DFT results

In experiments on bulk InN (P63mc), the band gap is 0.68 eV (300 K, direct).
Task: estimate the HSEsol result for a (11-20)-oriented surface of w-InN (3.6 Å thin film).
Answer: calculated direct band gap 2.152 eV